Calculated properties

At the DD-RSH-CAM level, the point defect Ir_{Ba} in rhombohedral barium metatitanate shows a shortest Ir–O bond length, q = +7 of 1.88 Å, a magnitude of the Ir displacement from its lattice site for defect charge +7 of 0.99 Å, a shortest Ir–O bond length, q = +4 of 1.78 Å, a magnitude of the Ir displacement from its lattice site for defect charge +4 of 0.96 Å, a shortest Ir–O bond length, q = +3 of 1.86 Å and a magnitude of the Ir displacement from its lattice site for defect charge +3 of 1.04 Å.
According to DD-RSH-CAM, the point defect Ir_{Mg} in MgO2Zn (space group Pmc21, No. 26) (atomically ordered alloy) has a shortest Ir–O bond length, q = 0 of 2.13 Å, a magnitude of the Ir displacement from its lattice site for defect charge 0 of 0.04 Å, a shortest Ir–O bond length, q = -1 of 1.99 Å and a magnitude of the Ir displacement from its lattice site for defect charge -1 of 0.62 Å.